Simulation summary

Within HSE06, TiGeO4 in Cmmm is found to have a calculated electronic band gap of 2.91 eV.
Within rev-vdW-DF2, SnCuO2 in Cm is found to have an average volume per atom of 14.8 Å^3/atom.